{"compound": "Zn3TeSe2", "space_group": "I212121", "method": "HSE12", "remark": "doubtful: it includes the strain energy of another functional's geometry", "mixing energy relative to ZnTe and ZnSe in the P6422 structure [meV/atom]": 21.46}